{"compound": "bare Ag(111) substrate", "system": "ordered monolayer of the sulfonic acid C6H6O3S (R-SO3H → RSO3* + ½ H2, R = phenyl), 2-molecule cell, 4.63 molecules/nm²", "method": "optB88-vdW on rev-vdW-DF2 geometries", "remark": "not checked against measurements; noisy by about 0.05 eV", "work function of the uncoated surface [eV]": 4.79}
{"compound": "bare Al(111) substrate", "system": "ordered monolayer of the thiol C6H6S (R-SH → RS* + ½ H2, R = phenyl), 2-molecule cell, 4.84 molecules/nm²", "method": "rev-vdW-DF2", "remark": "not checked against measurements", "work function of the uncoated surface [eV]": 4.24}
{"compound": "bare RuAl(110)", "system": "ordered monolayer of the thiol C7H8S (R-SH → RS* + ½ H2, R = benzyl), 3.99 molecules per nm², 2 per cell", "method": "optB88-vdW on rev-vdW-DF2 geometries", "remark": "not checked against measurements; r2SCAN+rVV10's magnetism here may be an artefact; noisy by about 0.05 eV", "work function of the uncoated surface [eV]": 4.92}
{"compound": "bare Cu(110) substrate", "system": "ordered monolayer of the carboxylic acid C7H6O2 (R-COOH → RCOO* + ½ H2, R = phenyl), 1-molecule cell, 3.72 molecules/nm²", "method": "rev-vdW-DF2", "remark": "not checked against measurements", "work function of the uncoated surface [eV]": 4.74}
{"compound": "bare TiN(100) surface", "system": "ordered monolayer of the alcohol C12H26O (R-OH → RO* + ½ H2, R = dodecyl), 2-molecule cell, 3.2 molecules/nm²", "method": "optB88-vdW on rev-vdW-DF2 geometries", "remark": "not checked against measurements; noisy by about 0.05 eV", "work function of the uncoated surface [eV]": 3.19}
{"compound": "bare Ir(111) substrate", "system": "ordered monolayer of the thiol C6H5F9S (R-SH → RS* + ½ H2, R = 1H,1H,2H,2H-perfluorohexyl), 2-molecule cell, 3.14 molecules/nm²", "method": "rev-vdW-DF2", "remark": "not checked against measurements", "work function of the uncoated surface [eV]": 5.79}
{"compound": "bare Pt(111)", "system": "ordered monolayer of the phosphonic acid C18H39O3P (R-PO(OH)2 → RPO3H* + ½ H2, R = octadecyl), 5 molecules per nm², 1 per cell", "method": "r2SCAN+rVV10 on rev-vdW-DF2 geometries", "remark": "not checked against measurements", "work function of the uncoated surface [eV]": 5.84}
{"compound": "bare Ni(111) substrate", "system": "ordered monolayer of the phosphonic acid C6H7O3P (R-PO(OH)2 → RPO3H* + ½ H2, R = phenyl), 1-molecule cell, 3.21 molecules/nm²", "method": "optB88-vdW on rev-vdW-DF2 geometries", "remark": "not checked against measurements; noisy by about 0.05 eV", "work function of the uncoated surface [eV]": 5.39}
{"compound": "bare RuO2(110) surface", "system": "ordered monolayer of the thiol C6H6S (R-SH → RS* + H*, R = phenyl, H* on a surface anion), 2-molecule cell, 5.1 molecules/nm²", "method": "optB88-vdW on rev-vdW-DF2 geometries", "remark": "not checked against measurements; r2SCAN+rVV10's magnetism here may be an artefact; noisy by about 0.05 eV", "work function of the uncoated surface [eV]": 5.75}
{"compound": "bare Co(0001) substrate", "system": "ordered monolayer of the alcohol C12H26O (R-OH → RO* + ½ H2, R = dodecyl), 1-molecule cell, 3.81 molecules/nm²", "method": "optB88-vdW on rev-vdW-DF2 geometries", "remark": "not checked against measurements; noisy by about 0.05 eV", "work function of the uncoated surface [eV]": 5.23}
{"compound": "bare Rh(111) substrate", "system": "ordered monolayer of the alkyne C8H6 (R-C≡CH → RCC* + ½ H2, R = phenyl), 1-molecule cell, 3.22 molecules/nm²", "method": "optB88-vdW on rev-vdW-DF2 geometries", "remark": "not checked against measurements; noisy by about 0.05 eV", "work function of the uncoated surface [eV]": 5.47}